First-principles data

compound & space group & case & theory & average volume per atom [Å³/atom] \\
\hline
WTiS$_{2}$Se$_{2}$ & P3m1, no. 156 & pressure: 6 GPa & GFN1-xTB (tight binding) & 16 \\